DFT results

Formula  Symmetry  Case  Functional  Remark  Isotropic ¹¹⁵In hyperfine coupling a [MHz]  Axial ¹¹⁵In hyperfine coupling b (A∥ = a + 2b) [MHz]
bixbyite In2O3  Ia-3  Be on In's site, charge 0, spin 1/2, on the In site with 6 O at a mean 2.19 Å, about C1 symmetry, nucleus: In with 6 O at 2.13 to 2.28 Å, 4.75 Å from the atom with the most spin  HSE06  a lower, rearranged state exists; the isotropic part lacks core polarization  -39.3  1.72
indium(III) phosphide  -  P antisite on the In site next to a P antisite on the In site, charge +1, spin 1/2, about C1 symmetry, nucleus: In with 4 P at 2.54 to 2.59 Å, 6.42 Å from the atom with the most spin  r²SCAN on HSE06 geometries  this charge is never the stable one; the isotropic part lacks core polarization; in a test radical the isotropic part was over 25% off the all-electron value  192  8.57
InGaZnO4  P2/m  vacancy of O, Ga and Zn ordered in rows, charge +1, spin 1/2, on the O site with 3 In and 1 Zn at a mean 2.12 Å, about Cs symmetry, nucleus: In with 5 O at 2.12 to 2.22 Å, 3.42 Å from the atom with the most spin, mean of 2 alike  PBEsol on HSE06 geometries  this charge is never the stable one; the isotropic part lacks core polarization  773  18.2